Q: What does PBEsol give for Re2CoZn [P4mm] (on the lattice of Mn2CoZn)?
A: The lowest optical phonon at the zone centre (negative if imaginary) is 184.7 cm⁻¹.

Q: What does HSE06 give for Sc5GaN6 [P2/m]?
A: The theoretical band gap is 1.34 eV.

Q: What does HSE06 give for MgTaPt2 [P4/mmm]?
A: The volume is 15.8 Å³/atom.

Q: What does HISS give for Y3Fe2Zn [P4/mmm] (remark: doubtful; without LO-TO splitting)?
A: The highest zone-center phonon frequency is 186 cm-1.